Simulation summary

Mn3Fe2Ir2Ga (space group P-4m2) / r2SCAN / density: 11.31 g/cm³ / energy above competing phases: 50 meV/atom / cohesive energy: 4.80 eV/atom / states at Fermi level: 0.63 per eV per atom
Ta11Au2C9 (space group R3m) / r2SCAN / density: 15.09 g/cm³ / energy above competing phases: 17 meV/atom / cohesive energy: 8.04 eV/atom / states at Fermi level: 0.34 per eV per atom
Mg2WO5 (space group P-1), spin polarization neglected / r²SCAN+U / density: 6.06 g/cm³ [lab value: Mg2WO5 (monoclinic): density 5.6 g/cm³]
MgCrF5 (space group C2/c) / r²SCAN+U / density: 3.41 g/cm³ / energy above competing phases: 50 meV/atom
Mo3Bi (space group C2/m) / r²SCAN+rVV10 / density: 10.44 g/cm³ / energy above competing phases: 30 meV/atom / cohesive energy: 5.11 eV/atom / states at Fermi level: 0.53 per eV per atom
(ClO2F)(ClO3F) (space group P212121) / r²SCAN+rVV10 / density: 2.34 g/cm³ / cohesive energy: 2.32 eV/atom
CdBr2Cl3 (space group P1) / r²SCAN+rVV10 / density: 3.75 g/cm³ / energy above competing phases: 39 meV/atom / cohesive energy: 2.09 eV/atom
YMgRu3Zn (space group R3m) / r2SCAN / density: 7.90 g/cm³ / energy above competing phases: 69 meV/atom / cohesive energy: 4.55 eV/atom / states at Fermi level: 0.82 per eV per atom